formula & space group & method & bulk modulus [GPa] \\
\hline
TiWN2 & #44 & r2SCAN & 354 \\